Q: What does r²SCAN give for an O atom (bonded to 3 Ga; 3.31 Å from the defect) at interstitial H (charge -1; as H on metal; nearest metals Ga at 1.5 Å, In at 2.7 Å, Ga at 2.8 Å, Ga at 3.5 Å and Ga at 3.6 Å) in amorphous In-Ga oxide (In:Ga = 1:2) (remark: such values missed their lab check; a learned potential made the glass; usually not the lowest form at this charge; includes a lasting rearrangement of the glass)?
A: The NQCC C_Q for ¹⁷O is 4.96 MHz and the quadrupole asymmetry parameter η is 0.79.